First-principles data

formula	symmetry	method	calculated direct gap E_g^dir [eV]
GeSeS	Pmmn	r2SCAN+D4	0.78